Task: estimate the ωB97M-V//ωB97X-D3(BJ) result for the gas-phase ion-pair formation e⁻ + Bi(NMe2)2 → Bi(NMe2)⁺ + NMe2⁻ + e⁻ (remark: not checked against measurements).
Answer: 0 K thermochemical limit for the reaction 7.86 eV

Q: What does r2SCAN-D4//ωB97X-D3(BJ) give for the gas-phase dissociative ionization e⁻ + SiMe3(NEt2) → SiMe3⁺ + NEt2 + 2 e⁻ (remark: not checked against measurements)?
A: The 0 K thermochemical limit for the reaction is 9.95 eV.

Task: estimate the B2GP-PLYP-D3(BJ)//ωB97X-D3(BJ) result for the loss of Cl⁻ from TaF4Cl on gas-phase electron attachment to leave neutral TaF4 (remark: not checked against measurements).
Answer: 0 K thermochemical limit for the reaction 0.80 eV

Q: What does CCSD(T)//ωB97X-D3(BJ) give for the gas-phase dissociative ionization e⁻ + Zr(NMe2) → Zr + NMe2⁺ + 2 e⁻ (remark: not checked against measurements; a ground state's spin is unsure; an atom's spin-orbit lowering may be too small; the ion is taken intact, though it has a lower isomer)?
A: The 0 K thermochemical limit for the reaction is 12.57 eV.